Computed values

At the PBEsol level, PtH4 (I4_1md, #109) (-2% equibiaxial strain in (001)) shows an average volume per atom of 7.7 Å³ per atom.
According to PBEsol, β-NaS (at a pressure of 4 GPa) has a me* of 0.51 m0.
According to PBE, Sn2S2SeTe (P3m1, #156) (remark: doubtful: it includes the strain energy of another functional's geometry) has an E_f of -0.01 eV/atom.
At the PW91 level, SnSiC2 (P3m1, #156) (remark: doubtful: it includes the strain energy of another functional's geometry) shows an E_f of 0.47 eV/atom.
According to PBEsol, MoGeSi (Pmc2_1, #26) has a cell length a of 3.377 Å, a lattice parameter b of 8.453 Å, a c lattice constant of 6.187 Å, a volumetric mass density of 7.395 g/cm³ and a mean nearest-neighbour (NN) spacing of 2.522 Å.
According to SevenNet-l3i5 (machine-learned potential), FeCuP (P-62m, #189) has an average volume per atom of 11.9 Å³ per atom.
At the PBEsol level, B2NAs (P3m1, #156) (in the B2NP lattice) shows an electronic density of states near the Fermi level (within about 0.2 eV) of 0.086 states/eV per atom.
At the MACE-MPA-0 (machine-learned potential) level, MoIrO5 (Amm2, #38) (+1.2% equibiaxial strain in (001)) shows an energy relative to the unstrained structure of 4.831 meV per atom and a mean in-plane stress σ∥ (positive = tensile) of 4.609 GPa.
According to HSE06@PBE, HfGe2SiO8 (P3, #143) (+2.4% biaxial (0001) strain at constant perpendicular cell length) has a calculated direct band gap of 5.216 eV.
At the PBE level, tetragonal LaOCl (P4/nmm, #129) (-3% equibiaxial strain in (001)) shows a wavenumber of the lowest-lying optical phonon at the Brillouin zone centre (negative if imaginary) of 112.9 1/cm, a direction-averaged optical dielectric constant of 4.280, a mean long-wavelength refractive index of 2.069 and an extraordinary minus ordinary refractive index of -0.071.
At the LDA level, ZrPbO3 (Pnma, #62) (remark: doubtful: it includes the strain energy of another functional's geometry) shows an energy relative to the Pbam phase of 8.43 meV per atom.
At the MACE-MPA-0 (machine-learned potential) level, Cu2Co (C2/m, #12) shows an average volume per atom of 11.7 Å³ per atom.